First-principles data

Task: estimate the PET-MAD-S 1.6 (machine-learned potential) result for HfTaTeSSe2 (space group C2/m, no. 12) (remark: doubtful: it includes the strain energy of another functional's geometry).
Answer: ΔE_mix vs. P2/m HfTaS2Se2 and P2/m HfTaTe2Se2 7.821 meV per atom